[PBEsol+DMFT] Ta4NiP (tantalum nickel phosphide) in P4/mcc, (101) facet, d_slab = 5.7 Å: calculated band gap = 0.0 eV
[PBEsol] Ti3Fe8Pt intermetallic in P3m1, neutral Ti antisite on the Fe site (TiFe) (site 2 of 4), pure-element reservoirs, 36-atom supercell: energy of formation = -0.4 eV